Simulation summary

Calculations on Mg2HgIn2Pb (Pm) with MACE-MPA-0 (machine-learned potential) yield a mean atomic volume of 25.4 Å^3/atom.
Calculations on TaV$_2$MoSe$_6$ (R3) with LDA (remark: doubtful) yield a mean atomic volume of 19.1 Å^3/atom.
Calculations on TiHfCN (P4/mmm) (-0.8% uniaxial strain along [001]) with GGA-PBEsol yield a mean atomic volume of 10.8 Å^3/atom.
With GGA-PBEsol, we obtain for Li6ZnS4 (P63mc) a mean atomic volume of 16.0 Å^3/atom.
Calculations on ordered Mg$_3$Sb$_{1.5}$As$_{0.5}$ (R-3m) (pressure: 3 GPa) with SevenNet-0 (machine-learned potential) yield a mean atomic volume of 26.0 Å^3/atom.
With GGA-PBEsol, we obtain for WSiC2 (P63mc) a mean atomic volume of 11.5 Å^3/atom.
Calculations on Hf$_2$Ti$_3$NbN$_6$ (C2/m) (+2% biaxial strain parallel to (001)) with GGA-PBEsol yield a mean atomic volume of 10.6 Å^3/atom.
Calculations on ordered Mg$_{0.5}$Cd$_{0.5}$SnO$_3$ (R3) (-1.5% biaxial strain parallel to (11-20)) with GGA-PBE yield a mean atomic volume of 12.3 Å^3/atom.